First-principles data

In(CH3)3 + TiCl4 → In(CH3)2Cl + Ti(CH3)Cl3 (gas-phase ligand exchange) / CCSD(T)//ωB97X-D3(BJ) (remark: not checked against measurements) / reaction enthalpy at 298 K -4.2 kJ/mol
gas-phase protolysis Al(CH3CH(CH3)O)(CH3)F + HF → Al(CH3CH(CH3)O)F2 + CH4 / PW6B95-D3(BJ)//ωB97X-D3(BJ) / reaction enthalpy at 298 K -168.5 kJ/mol
TiI4 + Ga(CH3)3 → Ti(CH3)I3 + Ga(CH3)2I (gas-phase ligand exchange) / r2SCAN-D4//ωB97X-D3(BJ) (remark: not checked against measurements) / reaction enthalpy at 298 K 1.1 kJ/mol
gas-phase SiHCl3 activation by Ru(CO)3 through oxidative addition to yield RuH(SiCl3)(CO)3 / ωB97M-V//ωB97X-D3(BJ) (remark: this method missed its lab check on transition metals' reaction enthalpies) / reaction enthalpy at 298 K -197.2 kJ/mol / Gibbs energy of reaction at 100 °C and 1 bar -129.9 kJ/mol / Gibbs energy of reaction at 200 °C and 1 bar -111.2 kJ/mol / Gibbs energy of reaction at 300 °C and 1 bar -92.5 kJ/mol / Gibbs energy of reaction at 400 °C and 1 bar -74.0 kJ/mol
gas-phase silylation Ti(CH3)2Cp2 + SiH4 → Ti(SiH3)(CH3)Cp2 + CH4 / r2SCAN-D4//ωB97X-D3(BJ) (remark: not checked against measurements) / reaction enthalpy at 298 K -57.4 kJ/mol
the gas-phase abstraction Cu(dmap)2 + OH → Cu(CH3N(CH2)CH2CH(CH3)O)(dmap) + H2O, dmap: 1-dimethylamino-2-propoxide / PW6B95-D3(BJ)//ωB97X-D3(BJ) (remark: the same calculation in ωB97M-V missed its lab check on transition metals' reaction enthalpies) / reaction enthalpy at 298 K -170.9 kJ/mol
BH(CH3)2 + AlH3 → BH2CH3 + AlH2(CH3) (gas-phase ligand exchange) / PBE0-D3(BJ)//ωB97X-D3(BJ) (remark: not checked against measurements) / reaction enthalpy at 298 K 12.7 kJ/mol
Nb(CH3)Cl4 + Al(CH3)3 → Nb(CH3)2Cl3 + Al(CH3)2Cl (gas-phase ligand exchange) / r2SCAN-D4//ωB97X-D3(BJ) (remark: not checked against measurements) / reaction enthalpy at 298 K -38.1 kJ/mol
the gas-phase abstraction Rh(acac)3 + CH3 → Rh(CH3C(O)CHC(CH2)O)(acac)2 + CH4, acac: acetylacetonate / PW6B95-D3(BJ)//ωB97X-D3(BJ) (remark: the same calculation in ωB97M-V missed its lab check on transition metals' reaction enthalpies) / reaction enthalpy at 298 K -50.2 kJ/mol
the gas-phase protolysis Hf(CH3O)2(NH2)2 + NH3 → Hf(CH3O)(NH2)3 + CH3OH / CCSD(T)//ωB97X-D3(BJ) (remark: the same calculation in ωB97M-V missed its lab check on transition metals' reaction enthalpies) / reaction enthalpy at 298 K 74.8 kJ/mol
the gas-phase protolysis Pt(MeCp)(CH3)3 + CH3CH2OH → Pt(CH3CH2O)(CH3)3 + MeCpH, MeCpH: 1-methylcyclopentadiene / r2SCAN-D4//ωB97X-D3(BJ) (remark: the same calculation in ωB97M-V missed its lab check on transition metals' reaction enthalpies) / reaction enthalpy at 298 K 126.9 kJ/mol
protolytic elimination of CH4 from B(CH3)3 + N2H4 to form B(CH3)2(NHNH2) in the gas phase / r2SCAN-D4//ωB97X-D3(BJ) / reaction enthalpy at 298 K -139.5 kJ/mol
the gas-phase abstraction Sc(Me-amd)Cp2 + OH → Sc(CH3NC(CH2)NCH3)Cp2 + H2O, Me-amd: N,N'-dimethylacetamidinate / r2SCAN-D4//ωB97X-D3(BJ) (remark: the same calculation in ωB97M-V missed its lab check on transition metals' reaction enthalpies) / reaction enthalpy at 298 K -99.9 kJ/mol
BBr3 + GeH2 → BBr2GeH2Br (insertion, gas phase) / PBE0-D3(BJ)//ωB97X-D3(BJ) / reaction enthalpy at 298 K -181.4 kJ/mol
the gas-phase ligand exchange PtF6 + GeH4 → PtHF5 + GeH3F / r2SCAN-D4//ωB97X-D3(BJ) (remark: not checked against measurements; a species has a lower, rearranged form; strong spin-orbit coupling is left out) / reaction enthalpy at 298 K -126.2 kJ/mol
the gas-phase protolysis Ta(CH3O)2Br3 + CH3OH → Ta(CH3O)3Br2 + HBr / PBE0-D3(BJ)//ωB97X-D3(BJ) (remark: the same calculation in ωB97M-V missed its lab check on transition metals' reaction enthalpies) / reaction enthalpy at 298 K -3.5 kJ/mol
the gas-phase addition OsO4 + H2S → OsO3(OH)(SH) / r2SCAN-D4//ωB97X-D3(BJ) (remark: not checked against measurements) / reaction enthalpy at 298 K 42.0 kJ/mol
MoH2Cl3 + AlH3 → MoH3Cl2 + AlH2Cl (gas-phase ligand exchange) / r2SCAN-D4//ωB97X-D3(BJ) (remark: not checked against measurements) / reaction enthalpy at 298 K -60.8 kJ/mol
gas-phase reaction CH3CH2N(CH3)CH3 → HN(CH3)2 + C2H4 / rev-vdW-DF2//PBE0-D3(BJ) (remark: not checked against measurements) / reaction enthalpy at 298 K 89.6 kJ/mol
IrCl3 + AlI3 → IrCl2I + AlClI2 (gas-phase ligand exchange) / ωB97M-V//ωB97X-D3(BJ) (remark: not checked against measurements; strong spin-orbit coupling is left out) / reaction enthalpy at 298 K -63.9 kJ/mol / Gibbs energy of reaction at 100 °C and 1 bar -67.3 kJ/mol / Gibbs energy of reaction at 200 °C and 1 bar -68.4 kJ/mol / Gibbs energy of reaction at 300 °C and 1 bar -69.6 kJ/mol / Gibbs energy of reaction at 400 °C and 1 bar -70.7 kJ/mol
the gas-phase ligand exchange WHCl4 + SiH4 → WH2Cl3 + SiH3Cl / CCSD(T)//ωB97X-D3(BJ) (remark: not checked against measurements; a structure keeps a stray imaginary mode; strong spin-orbit coupling is left out) / reaction enthalpy at 298 K -13.1 kJ/mol
InCl3 + GeH4 → InHCl2 + GeH3Cl (gas-phase ligand exchange) / PBE0-D3(BJ)//ωB97X-D3(BJ) (remark: not checked against measurements) / reaction enthalpy at 298 K 21.2 kJ/mol
RuCl4 + AlH(CH3)2 → RuHCl3 + Al(CH3)2Cl (gas-phase ligand exchange) / CCSD(T)//ωB97X-D3(BJ) (remark: not checked against measurements; a ground state's spin is unsure) / reaction enthalpy at 298 K -164.8 kJ/mol
gas-phase abstraction from ReCl5 by CH3 to form ReCl4 and CH3Cl / CCSD(T)//ωB97X-D3(BJ) (remark: the same calculation in ωB97M-V missed its lab check on transition metals' reaction enthalpies; strong spin-orbit coupling is left out) / reaction enthalpy at 298 K -84.8 kJ/mol